Calculated properties

Calculations on B2 CoAl [Pm-3m] (+1.5% uniaxial strain along [001]) with MEAM (force field) yield an E_strained − E_unstrained of 1.609 meV per atom and a longitudinal stress in uniaxial tension (+) or compression (−) of 2.904 GPa. With GGA-PBE, we obtain for Ruddlesden-Popper Sr3Mo2O7 (+2% biaxial (001) strain at constant perpendicular cell length) (remark: doubtful) an E_strained − E_unstrained of 10.45 meV per atom. Calculations on barium indium niobate [P4/mmm] (+3% biaxial (001) strain at constant perpendicular cell length) with SevenNet-l3i5 (machine-learned potential) yield an E_strained − E_unstrained of 26.13 meV per atom and a mean in-plane stress (negative in compression) of 8.630 GPa. Calculations on an isolated sheet of ordered SnS0.5Te0.5 (+4% equibiaxial in-plane strain) with PET-OMat-S (machine-learned potential) yield an E_strained − E_unstrained of 28.11 meV per atom and an average in-plane stress (tensile positive) of 2.075 N/m. With LDA, we obtain for tetragonal molybdenum monoboride ((001) biaxial strain, ε = -2.4%) (remark: doubtful) an E_strained − E_unstrained of 25.95 meV per atom. Calculations on PbSnAs2 [R3m] (-1.6% biaxial strain in the (0001) plane) with SevenNet-l3i5+D3(BJ) (machine-learned potential) yield an E_strained − E_unstrained of 3.608 meV per atom and a mean in-plane stress (negative in compression) of -1.089 GPa. With GGA-PBEsol, we obtain for ordered Mg0.5Zn0.5O [C2] (uniaxial strain ε = +0.75% along [010]) an E_strained − E_unstrained of 0.096 meV per atom and a longitudinal stress in uniaxial tension (+) or compression (−) of 0.421 GPa. With PBEsol+D3(BJ), we obtain for zinc-blende ZnSe [F-43m] (+2% biaxial strain in the (111) plane) an E_strained − E_unstrained of 6.239 meV per atom and a mean in-plane stress (negative in compression) of 2.258 GPa. With r²SCAN, we obtain for cubic AlLaO3 [Pm-3m] (uniaxial strain ε = +1% along [110]) an E_strained − E_unstrained of 1.211 meV per atom and a longitudinal stress in uniaxial tension (+) or compression (−) of 3.550 GPa. Calculations on KMgSb [P4/nmm] (-1.5% biaxial strain in the (110) plane) with r²SCAN+D4 yield an E_strained − E_unstrained of 2.695 meV per atom and a mean in-plane stress (negative in compression) of -0.966 GPa. Calculations on Pt5NiGe3Si [Amm2] (uniaxial strain ε = -3% along [100]) with MACE-MPA-0 (machine-learned potential) yield an E_strained − E_unstrained of 9.666 meV per atom and a longitudinal stress in uniaxial tension (+) or compression (−) of -6.589 GPa. Calculations on hafnium(IV) silicate [Fmmm] (uniaxial strain ε = -0.8% along [010]) with MACE-MPA-0 (machine-learned potential) yield an E_strained − E_unstrained of 0.243 meV per atom and a longitudinal stress in uniaxial tension (+) or compression (−) of -0.400 GPa. Calculations on orthorhombic zinc germanium dinitride ((001) biaxial strain, ε = +3%) with PBE+D3+U yield an E_strained − E_unstrained of 21.67 meV per atom and a mean in-plane stress (negative in compression) of 10.23 GPa. With GGA-PBEsol, we obtain for ordered Ta0.5Nb0.5P [Pc] (+2% biaxial (001) strain at constant perpendicular cell length) an E_strained − E_unstrained of 19.54 meV per atom and a mean in-plane stress (negative in compression) of 9.659 GPa. With r²SCAN, we obtain for ordered In0.6Ga0.4P0.4As0.6 [R3m] ((0001) biaxial strain, ε = +0.5%) an E_strained − E_unstrained of 0.521 meV per atom and a mean in-plane stress (negative in compression) of 0.672 GPa. With PET-OMAD-S (machine-learned potential), we obtain for tetragonal TiRh ((110) biaxial strain, ε = -3%) an E_strained − E_unstrained of 18.61 meV per atom and a mean in-plane stress (negative in compression) of -7.280 GPa. Calculations on ordered PbS0.25Se0.25Te0.5 [Pmm2] ((001) biaxial strain, ε = +1.6%) with PET-MAD-S 1.6 (machine-learned potential) yield an E_strained − E_unstrained of 3.738 meV per atom and a mean in-plane stress (negative in compression) of 1.168 GPa. With r²SCAN+rVV10, we obtain for Si5CGe4 [Imm2] (+1.5% biaxial (001) strain at constant perpendicular cell length) an E_strained − E_unstrained of 5.871 meV per atom and a mean in-plane stress (negative in compression) of 3.279 GPa. With GGA-PBE, we obtain for Al3SbAs2 [P3m1] ((0001) biaxial strain, ε = -4.5%) an E_strained − E_unstrained of 47.12 meV per atom and a mean in-plane stress (negative in compression) of -6.920 GPa. Calculations on CoNiF4 [Cmmm] ((001) biaxial strain, ε = +2.4%) with MACE-MPA-0 (machine-learned potential) yield an E_strained − E_unstrained of 5.800 meV per atom and a mean in-plane stress (negative in compression) of 3.143 GPa. Calculations on PdCoOS [R3m] (uniaxial strain ε = +1.2% along [0001]) with AM05 yield an E_strained − E_unstrained of 2.251 meV per atom and a longitudinal stress in uniaxial tension (+) or compression (−) of 4.558 GPa. Calculations on BaZnF4 [Cmc21] (+1% uniaxial strain along [100]) with CHGNet 0.3.0 (machine-learned potential) yield an E_strained − E_unstrained of 0.353 meV per atom and a longitudinal stress in uniaxial tension (+) or compression (−) of 0.704 GPa. Calculations on PdNi3Si4 [Pm] (uniaxial strain ε = +2.4% along [001]) with GFN1-xTB (tight binding) (remark: doubtful: it relaxed to a cell whose proportions differ from the given one's by over 8%) yield an E_strained − E_unstrained of 1.871 meV per atom and a longitudinal stress in uniaxial tension (+) or compression (−) of 1.573 GPa. With SevenNet-l3i5 (machine-learned potential), we obtain for MgMnTe2 [Cm] (uniaxial strain ε = +2.25% along [001]) an E_strained − E_unstrained of 2.687 meV per atom and a longitudinal stress in uniaxial tension (+) or compression (−) of 1.131 GPa.